First-principles data

According to hybrid DFT (HSE06), Tl2CeU2Se6 (C2/m) has a calculated lowest direct bandgap of 0.40 eV.